DFT results

Hf3Te2Se4 (Pm, No. 6) was studied in r2SCAN+D3(BJ), where its HfSe2–HfTe2 mixing energy (R-3m endmembers as reference) equals 9.963 meV per atom.